## AuCl₃Rb₄ (space group Cmmm)
r2SCAN+rVV10 results
energy spacing of the two uppermost valence bands: 0.95 eV

## O₅SnSr₂Zn (space group Cmc2₁)
r2SCAN results
energy spacing of the two uppermost valence bands: 0.03 eV

## rubidium hexafluorohafnate (Rb₂HfF₆) (space group P3̄m1)
r2SCAN results
energy spacing of the two uppermost valence bands: 0.00 eV

## glycine silver nitrate (C₂H₅AgN₂O₅) (space group P2₁)
r2SCAN+rVV10 results
energy spacing of the two uppermost valence bands: 0.00 eV